[r2SCAN] interstitial O at the asymmetric 52.2° grain boundary (3 -4 0)/(2 -11 10) (Σ75) in bcc W, site ranked 3 of 117 from the most stable by a learned potential, 0.66 solute atoms per nm²: shortest O-W distance = 2.03 Å, Bader charge of the O solute = -1.25 e, Voronoi volume of the O solute = 13.0 Å³